Calculated properties

Q: What does ωB97M-V/SMD//B3LYP-D4 give for the H3PO4-promoted aqueous hydrolysis of the Si-Si bond of SiH2(OH)-SiH3 (Si cluster model) (3 additional explicit waters, etchant concentration 1 mol/L, associative mechanism, alternative to the lowest-energy path located) (remark: this method missed its lab check)?
A: The Gibbs energy of activation at 25 °C taken as the largest increase from the reactants or any preceding minimum is 120.5 kJ mol⁻¹.

Task: estimate the ωB97M-V/SMD//B3LYP-D4 result for the aqueous cleavage of the Si-O bond of Si(OH)2F-OH by H2F3⁻ (3 further explicit waters, etchant at 1 mol/L, associative path) (remark: this method missed its lab check).
Answer: Gibbs energy of activation at 25 °C taken as the largest increase from the reactants or any preceding minimum 28.9 kJ mol⁻¹, log₁₀(k_TST/s⁻¹) per bond (25 °C, [etchant] = 1 M) 7.7 and log10 of the bimolecular Eyring rate constant per bond (L mol⁻¹ s⁻¹, 25 °C, dilute limit) 7.7

Task: estimate the LC-ωPBE-D3(BJ)/SMD//B3LYP-D4 result for Si–Si bond scission in SiH3-SiH3 (Si cluster model) by aqueous OH⁻ (associative attack at 1 molar etchant, with 2 more water molecules included explicitly) (remark: this method missed its lab check).
Answer: Gibbs energy of activation at 25 °C taken as the largest increase from the reactants or any preceding minimum 42.1 kJ mol⁻¹ and log₁₀(k_TST/s⁻¹) per bond (25 °C, [etchant] = 1 M) 5.4

Q: What does ωB97M-V/C-PCM//B3LYP-D4 give for the aqueous Si(SiH3)3–F + H2O reaction (Si–F cleavage, cluster model of Si following a halogen etch) (in pure water, 6 extra waters treated explicitly, associative pathway other than the most favorable one found) (remark: this method missed its lab check; rough, as a constrained structure stands in for a saddle)?
A: The Gibbs energy of activation at 25 °C taken as the largest increase from the reactants or any preceding minimum is 70.6 kJ mol⁻¹.

Q: What does r²SCAN-D4/SMD//B3LYP-D4 give for the aqueous cleavage of the Si-H bond of SiH(NH2)2-H (a cluster model of hydrogen-rich nitride or polysilazane) by F⁻ (associative attack at 1 molar etchant, with 3 more water molecules included explicitly) (remark: this method missed its lab check)?
A: The Gibbs energy of activation at 25 °C taken as the largest increase from the reactants or any preceding minimum is 70.2 kJ mol⁻¹ and the log₁₀(k_TST/s⁻¹) per bond (25 °C, [etchant] = 1 M) is 0.5.

Q: What does ωB97M-V/SMD//B3LYP-D4 give for OH⁻ attack on the Si-Si bond of Si(OH)3-SiH2BH3⁻ in water (cluster model of B-doped silicon) (associative attack at 1 molar etchant, with 3 more water molecules included explicitly) (remark: this method missed its lab check; continuum solvation is poor at so high a charge)?
A: The Gibbs energy of activation at 25 °C taken as the largest increase from the reactants or any preceding minimum is 80.4 kJ mol⁻¹, the log₁₀(k_TST/s⁻¹) per bond (25 °C, [etchant] = 1 M) is -1.3 and the log10 of the bimolecular Eyring rate constant per bond (L mol⁻¹ s⁻¹, 25 °C, dilute limit) is -0.8.

Task: estimate the ωB97M-V/SMD//B3LYP-D4 result for water-induced Si–O bond scission in aqueous SiF3-OSi(OH)3 (a molecular model of SiO2) (extra explicit H2O: 6, medium: pure water, mechanism: associative) (remark: this method missed its lab check).
Answer: Gibbs energy of activation at 25 °C taken as the largest increase from the reactants or any preceding minimum 28.3 kJ mol⁻¹ and log10(k_Eyring/s⁻¹) per bond at 25 °C in pure water 7.8

Task: estimate the r²SCAN-D4/SMD//B3LYP-D4 result for the aqueous cleavage of the Si-H bond of SiH(SiH3)F-H (a cluster model of silicon) by HF2⁻ (3 further explicit waters, etchant at 1 mol/L, associative path) (remark: this method missed its lab check).
Answer: Gibbs energy of activation at 25 °C taken as the largest increase from the reactants or any preceding minimum 39.1 kJ mol⁻¹ and log₁₀(k_TST/s⁻¹) per bond (25 °C, [etchant] = 1 M) 5.9

Task: estimate the LC-ωPBE-D3(BJ)/SMD//B3LYP-D4 result for the Si(OH)3-OSi(CH3)3 cluster (model of a silylated oxide or low-k film) undergoing Si-O bond scission by H3O⁺ acid hydrolysis in water (associative attack at 1 molar etchant, with 3 more water molecules included explicitly) (remark: this method missed its lab check; probably too high, as the hydronium must stay beside the bond).
Answer: Gibbs energy of activation at 25 °C taken as the largest increase from the reactants or any preceding minimum 90.9 kJ mol⁻¹ and log₁₀(k_TST/s⁻¹) per bond (25 °C, [etchant] = 1 M) -3.1

Q: What does LC-ωPBE-D3(BJ)/SMD//B3LYP-D4 give for the aqueous cleavage of the Si-H bond of Si(OSiH3)2(SiH3)-H (a cluster model of silicon's native oxide) by HF with H3O⁺ (associative route in 1 M pre-associated etchant with 3 extra explicit solvent waters) (remark: this method missed its lab check)?
A: The Gibbs energy of activation at 25 °C taken as the largest increase from the reactants or any preceding minimum is 90.7 kJ mol⁻¹ and the log10 of the pseudo-first-order Eyring rate constant per bond in s⁻¹ at 25 °C and 1 mol/L preassociated etchant is -3.1.

Task: estimate the r²SCAN-D4/SMD//B3LYP-D4 result for Zr–O bond cleavage in Zr(OH)3-OZr(OH)3 (ZrO2 cluster model) by HO2⁻ in aqueous solution with the anion's O–O bond left intact (3 further explicit waters, etchant at 1 mol/L, a second alternative to the lowest path found, a path on which the metal first binds the new group) (remark: this method missed its lab check; the metal has fewer neighbors than in many solids, so may react far more easily than its film; the metal may hold too few waters; ωB97M-V's barriers on metals are below measured ones; forms with a further bridge, which can be much lower, were left out).
Answer: Gibbs energy of activation at 25 °C taken as the largest increase from the reactants or any preceding minimum 34.4 kJ mol⁻¹

Q: What does PBE0-D3(BJ)/SMD//B3LYP-D4 give for W-O bond breaking by HBr(aq) in WO3 modeled as a WO2(OH)-OWO2OH cluster (3 extra explicit H2O, [preassociated etchant] = 1 M, via initial coordination of the entering group to the metal) (remark: this method missed its lab check; the metal has fewer neighbors than in many solids, so may react far more easily than its film; the metal may hold too few waters; ωB97M-V's barriers on metals are below measured ones; forms with a further bridge, which can be much lower, were left out)?
A: The Gibbs energy of activation at 25 °C taken as the largest increase from the reactants or any preceding minimum is 49.0 kJ mol⁻¹ and the log10 of the pseudo-first-order Eyring rate constant per bond in s⁻¹ at 25 °C and 1 mol/L preassociated etchant is 4.2.

Task: estimate the ωB97M-V/C-PCM//B3LYP-D4 result for the aqueous cleavage of the Si-O bond of SiH3-OH by OH⁻ (3 further explicit waters, etchant at 1 mol/L, associative path) (remark: this method missed its lab check).
Answer: Gibbs energy of activation at 25 °C taken as the largest increase from the reactants or any preceding minimum 51.8 kJ mol⁻¹ and log₁₀(k_TST/s⁻¹) per bond (25 °C, [etchant] = 1 M) 3.7

Task: estimate the r²SCAN-D4/SMD//B3LYP-D4 result for aqueous-phase scission of the germanium–oxygen bond in Ge(OH)3-OGe(OH)3 (a molecular model for GeO2) by the F⁻ ion (no extra explicit H2O, [etchant] = 1 M, associative mechanism) (remark: this method missed its lab check; the vibrations don't confirm a saddle; with so few waters the barrier may be far off).
Answer: Gibbs energy of activation at 25 °C taken as the largest increase from the reactants or any preceding minimum 58.6 kJ mol⁻¹ and log₁₀(k_TST/s⁻¹) per bond (25 °C, [etchant] = 1 M) 2.5

Task: estimate the LC-ωPBE-D3(BJ)/SMD//B3LYP-D4 result for Sn-O bond breaking by HF(aq) plus H3O⁺(aq) in SnO2 modeled as a Sn(OH)F2-OSn(OH)3 cluster (3 extra explicit H2O, [preassociated etchant] = 1 M, via initial coordination of the entering group to the metal) (remark: this method missed its lab check; the metal has fewer neighbors than in many solids, so may react far more easily than its film; the metal may hold too few waters; ωB97M-V's barriers on metals are below measured ones; forms with a further bridge, which can be much lower, were left out).
Answer: Gibbs energy of activation at 25 °C taken as the largest increase from the reactants or any preceding minimum 76.0 kJ mol⁻¹ and log10 of the pseudo-first-order Eyring rate constant per bond in s⁻¹ at 25 °C and 1 mol/L preassociated etchant -0.5

Q: What does PBE0-D3(BJ)/SMD//B3LYP-D4 give for Hf–N bond breaking by HF(aq) aided by H3O⁺(aq) at an oxidized hafnium nitride surface (cluster model: Hf(OH)3-NH2) (3 extra explicit H2O, [preassociated etchant] = 1 M, via initial coordination of the entering group to the metal) (remark: this method missed its lab check; the metal has fewer neighbors than in many solids, so may react far more easily than its film; the metal may hold too few waters; ωB97M-V's barriers on metals are below measured ones)?
A: The Gibbs energy of activation at 25 °C taken as the largest increase from the reactants or any preceding minimum is 45.3 kJ mol⁻¹ and the log10 of the pseudo-first-order Eyring rate constant per bond in s⁻¹ at 25 °C and 1 mol/L preassociated etchant is 4.9.